Computed values

the gas-phase dissociative electron attachment e⁻ + V(SiMe3)Cl3 → VCl3 + SiMe3⁻
functional: r2SCAN-D4//ωB97X-D3(BJ)
remark: not checked against measurements
thermodynamic threshold energy at 0 K: 1.06 eV

gas-phase dissociative electron attachment e⁻ + Se(NH2)(NEt2) → Se(NEt2) + NH2⁻
functional: r2SCAN-D4//ωB97X-D3(BJ)
remark: not checked against measurements
thermodynamic threshold energy at 0 K: 1.44 eV